When Co on Si's site in 3C-SiC (space group F-43m) (neutral, 1 unpaired electron, 1e20 defects/cm³) is calculated with r²SCAN + T-matrix and Boltzmann transport (remark: this method missed its lab check; leaves out scattering by the defect's spin or reorientation; rough, as its spin state depends on the k-points; rough, as a distortion around the defect is nearly unstable), the lattice thermal conductivity at 300 K (free paths limited by boundaries to 20 nm) is 27.6 W/(m K), the lattice thermal conductivity at 300 K (free paths limited by boundaries to 100 nm) is 53.8 W/(m K) and the lattice thermal conductivity at 300 K (free paths limited by boundaries to 1000 nm) is 72.0 W/(m K).